SrCa3Cu in P21/m, (10-1) surface by r2SCAN meta-GGA => work function φ 2.69 eV
MgRh2Sb in Fm-3m, (331) surface by r2SCAN meta-GGA => work function φ 3.99 eV
La2Al7(11-21) surface in P-3m1 by r2SCAN meta-GGA => work function φ 3.78 eV
HfGaGe(151) surface in Cmcm by r2SCAN meta-GGA => work function φ 3.92 eV
HfTiZnN(10-10) surface in P6_3mc by r2SCAN meta-GGA => work function φ 3.59 eV
L10 PtZn in P4/mmm, (102) surface by r2SCAN meta-GGA => work function φ 4.58 eV
V5Si4(100) surface in P4_12_12 by r2SCAN meta-GGA => work function φ 4.41 eV
Mg2Ir5B2As in P4/mbm, (110) surface by r2SCAN meta-GGA => work function φ 4.65 eV